Formula, Symmetry, Functional, V/N [Å³/atom]
cubic Ba3Pt4Sn4, I-43m, DFT (r2SCAN), 27.4
tetragonal LaPdAl6, P4/mmm, DFT (r2SCAN), 19.5
cubic Au4InBi, F-43m, DFT (r2SCAN), 20.9
tetragonal Ba5Pb3, I4/mcm, DFT (r2SCAN), 45.4
NbRh2Cu, P4/mmm, DFT (r2SCAN), 14.0
IrF4, P212121, DFT (r2SCAN), 12.5
Sc3NiAl3Sn2, P-62m, DFT (r2SCAN), 19.0
RbBiP4O12, C2/c, DFT (r2SCAN), 13.7
monoclinic YAgAl, C2/m, DFT (r2SCAN), 21.5
Sc2MgTiC, P4/mmm, DFT (r2SCAN), 18.1
LiScTiO4, Imma, DFT (r2SCAN), 11.3
tetragonal Ag4Au5, I4/mmm, DFT (r2SCAN), 17.4
triclinic BiCoF6, P-1, r²SCAN+U, 14.7
Pt2AlO6, Pnnm, DFT (r2SCAN), 10.4
RbNaZn2F6, P4/mmm, DFT (r2SCAN), 13.2
MoCoIr2, Ama2, DFT (r2SCAN), 13.7